Computed values

[HSE06 ΔSCF] HfO2/SiO2 on Si(110), O atom (bonded to 2 Hf at 1.89 to 2.06 Å with an angle of 132°; 3.4 Å from the defect's centre; 3.2 Å into the amorphous HfO2 from the SiO2/HfO2 interface nearest the channel's lower face) at interstitial H (charge -1; 3.7 Å into the amorphous HfO2 from the SiO2/HfO2 interface nearest the channel's lower face) in a stack (remark: atoms' shifts narrowly missed their lab check; one small model of the interface; includes a wider rearrangement of the stack): ΔBE (O 1s, same atom, with defect minus without) = -0.08 eV
[harmonic transition-state theory on rev-vdW-DF2] the reaction RuCl2(CO)3* → RuCl(CO)3* + Cl* on Ru/Si-terminated CsCl-type RuSi(110) precovered with 3.1 N(CH3)2 per nm², 0.97 nm² cell (remark: this method missed its lab check on clean surfaces' barriers; the barrier may be too high, as the path starts above the reactants' lowest state; the surface itself rearranges; may be too fast, as any rise to the separated fragments isn't counted): log10(reaction probability per collision from the gas) at 300 °C, site blocking by the layer ignored = 0.0
[PBEsol on r²SCAN geometries] Ni2Al3 (P-3m1), vacancy-mediated migration of Ge, on the Al sublattice, in a pair with one Al vacancy (remark: not checked against measurements; a lower resting form in this method isn't counted): binding energy of the solute–vacancy pair (positive values mean binding) = 0.22 eV
[RPBE on r²SCAN geometries] WSi2 (I4/mmm), Ge migration by the vacancy mechanism, on Si's site, paired with a vacancy of Si, rich limits set by the pure elements or spontaneous vacancies, ignoring other compounds (remark: the same calculation in r2SCAN missed its lab check; may not be converged with the cell's size; diffusion in real samples may be far faster): diffusion activation energy at the equilibrium vacancy concentration under W-rich conditions = 1.89 eV, diffusion activation energy at the equilibrium vacancy concentration under Si-rich conditions = 2.35 eV
[RPBE//rev-vdW-DF2] surface reaction AlH(CH3)2* → Al(CH3)2* + H* on aluminum-terminated Al3Ta(110) precovered with 8.6 CH3/nm², supercell area of 1.4 nm² (remark: the layer has a lower arrangement that the search missed; the layer rearranges into a higher form than its reference, and a lower one may exist; it binds differently on the clean surface): transition-state destabilization relative to the clean surface, both energies referenced to the gas (positive = less stable) = 3.07 eV
[HSE] InAl3P4 (P-43m), point defect Mn(In), ordered alloy: shortest Mn–P bond length, q = +1 = 2.40 angstrom, off-center displacement of Mn (charge state +1) = 0.02 angstrom, shortest Mn–P bond length, q = 0 = 2.42 angstrom, off-center displacement of Mn (charge state 0) = 0.00 angstrom, shortest Mn–P bond length, q = -1 = 2.45 angstrom, off-center displacement of Mn (charge state -1) = 0.00 angstrom
[binary-encounter-Bethe (BEB) theory on G0W0 levels//ωB97X-D3(BJ)] gaseous YMe3, name: trimethylyttrium (remark: not checked against measurements): electron-impact total ionization cross section (TICS) at 70 eV = 16.4 Å², electron-impact total ionization cross section (TICS) at 100 eV = 15.5 Å², electron-impact total ionization cross section (TICS) at 200 eV = 11.9 Å², electron-impact total ionization cross section (TICS) at 500 eV = 6.78 Å², electron-impact total ionization cross section (TICS) at 1000 eV = 4.07 Å²
[BEEF-vdW on rev-vdW-DF2 geometries] bare Nb(110), ordered monolayer of the amine C4H11N (R-NH2 → RNH2*, R = butyl), 4.34 molecules per nm², 1 per cell (remark: not checked against measurements): ΔE_rxn per molecule (vs uncoated surface + gas, negative if favourable) = -0.94 eV, Φ_bare = 4.68 eV
[HSE] HfZrO4 (Pc), Sc on Hf's site next to W on Hf's site, an ordered alloy, in its lowest form at each charge (remark: the supercell may bias an open shell's anisotropy; not checked against measurements): thermodynamic transition level ε(0/-1) relative to the valence band maximum at a hydrostatic volumetric strain of -1.5% = 3.706 eV, thermodynamic transition level ε(0/-1) relative to the valence band maximum at a hydrostatic volumetric strain of +1.5% = 3.624 eV, Fermi level above EV at which the stable charge state changes between 0 and -1, with -2% biaxial strain in the (001) plane = 3.736 eV, defect level E(0/-1) − Ev, uniaxially stressed along [100] to -1% strain = 3.638 eV, defect level E(0/-1) − Ev, uniaxially stressed along [100] to +1% strain = 3.682 eV
[r²SCAN] unhydroxylated α-quartz SiO2(0001) terminated by siloxane bridges, one impact of a neutral 25 eV H atom, incident along the normal, aimed at a point 0.1 Å from the highest Si atom, on a line that passes 1.57 Å from O at the top and 1.51 Å from O 0.1 Å below the top, slab at 0 K, at the moment of the greatest force on the projectile (remark: not checked against measurements; the pseudopotentials make the closest collision's repulsion too low; one trajectory, not a mean): E_pot − E_pot(slab at rest, projectile at ∞) = 23.68 eV
[PBEsol on rescaled r²SCAN geometries] TaSi2 (tantalum disilicide) (P6222), freestanding 0.47-nm-diameter nanowire oriented along the [0001] direction, 8 atoms/cell, cell formula Ta3Si5 (remark: not checked against measurements): excess energy with respect to bulk at 0 K with metallic tantalum as the reference for surplus atoms = 1.895 eV per atom, nominal-area surface energy γ (0 K, excess atoms at the chemical potential of bulk Ta metal) = 2.50 J m-2
[RPBE on r²SCAN geometries] amorphous Ta40W35Si25 with one Ta atom replaced by La, sample mean, one value per site (remark: not checked against measurements; a learned potential made the glass; only 2 sites gave a value): E_sub (vs. bulk La and bulk Ta) = 2.89 eV
[RPBE//r²SCAN+rVV10] Cl-terminated (-111) surface of monoclinic HfO2 with 9.2 Cl atoms per nm², reaction Hf(SCH3)3* + Cl* → Hf vacancy + HfCl(SCH3)3(g) at a top Hf atom (originally bonded to 4 O and 3 Cl), 1.31 nm² supercell (remark: not checked against measurements; includes the strain of a crowded layer; may include a rearrangement of the surface): energy cost of releasing the etch product from the surface into the gas phase = -0.25 eV
[r²SCAN on r²SCAN+rVV10 geometries] vitreous Al3O3N, reaction Al-O + NH3 → Al-NH2 + H-O of one molecule with one Al-O bond, arithmetic mean across 3 typical bonds (remark: the same calculation in r2SCAN+rVV10 missed its lab check on reaction energies; a learned potential made the glass; the search is unsure in glasses with a metal; at some sites the attacked bond doesn't fully break; at some sites it includes a lasting rearrangement of the glass): net reaction energy E_rxn (reference: molecule in vacuum and empty glass matrix, negative values favorable) = 2.62 eV
[PW6B95-D3(BJ)//ωB97X-D3(BJ)] the reactant complex of the gas-phase protolysis PtF6 + H2O2 → Pt(OOH)F5 + HF, triplet (remark: not checked against measurements; strong spin-orbit coupling is left out): relative enthalpy ΔH at 298 K (isolated reactants taken as zero) = -219.0 kJ/mol
[r²SCAN on HSE06 geometries] wurtzite aluminum nitride (P63mc), point defect Ru(Al), charge +2, spin 1/2, about Cs symmetry, nucleus: Al with 4 N at 1.87 to 1.96 Å, 3.2 Å from the atom with the most spin: ²⁷Al quadrupolar coupling constant = 6.65 MHz, site spin magnetisation (Voronoi-cell integration) = 0.008 electrons